With DFT (PBEsol), we obtain for orthorhombic FePI (Pmn2$_1$, no. 31) (+2% uniaxial strain along [010]) a calculated bandgap energy of 0.2 eV.
Experimentally, HfSe2 (P-3m1) has a band gap of 1.1 eV. With r²SCAN+D3(BJ), we obtain for 1T-HfSe2 (P-3m1) a calculated bandgap energy of 0.8 eV.
Calculations on trigonal ZrHf$_2$S$_4$Se$_2$ (P3m1, no. 156) (-0.5% biaxial strain in the (0001) plane) with PBE+D3(BJ) yield a calculated bandgap energy of 0.4 eV.
Calculations on trigonal Sc$_2$InN$_3$ (scandium indium nitride) (P$\bar{3}$m1, no. 164) with r²SCANh yield a calculated bandgap energy of 2.1 eV.